DFT results

Task: estimate the DFT-PBEsol result for strontium scandium carbide (Sr4Sc2C) (I4_1/amd).
Answer: volume 34 Å³ per atom

Task: estimate the r2SCAN0 result for lithium zinc scandium oxide (LiZn2ScO4) (I-42m) (in the unit cell of LiZn2GaO4).
Answer: calculated band gap 5.6 eV

Q: What does PET-OMat-S (machine-learned potential) give for Pd4Cu3Sn2 intermetallic (C2/m)?
A: The formation energy is -0.3 eV per atom.

Q: What does revTPSS give for potassium lanthanum hafnium oxide (KLaHf2O6) (P4/mmm)?
A: The calculated band gap is 3.5 eV.